crystal	space group	system	method	remark	result
K4Fe4(PO4)5	Cc	-	r2SCAN+U	-	maximum atomic magnetic moment μ_max 3.95 μ_B; μ0M 0.00 T; energy by which FM order is favored over the best competing order -13 meV per magnetic atom
TaV3C	Pnma	interstitial Cl	r2SCAN	with one C atom pushed out of its site	change in cell volume induced by one extra chlorine atom 14.4 Å^3
GaCuTm	Pnma, orthorhombic	-	r2SCAN	-	density 9.31 g/cm3; E_compound − E_competing phases -42 meV atom⁻¹; N(EF) 0.44 per eV per atom
TiHf2N3	P63/mmc, hexagonal	(0001) face, sites: 2	RPA, on RPBE's structures	-	CO adsorption energy E_ads calculated within the random-phase approximation (RPA) -2.35 eV
Y4Ga2O	I4/mmm	(101) surface	r2SCAN+rVV10	-	work function Φ 2.71 eV
GaCo4Mn3	Imm2, orthorhombic	-	r2SCAN	-	bulk modulus 140 GPa
TaV2C	Cmcm	-	r2SCAN	-	rigidity modulus 164 GPa; Young's modulus 410 GPa
Zr6MnTe2	P-62m	-	r2SCAN	-	rigidity modulus 53 GPa; Young's modulus 136 GPa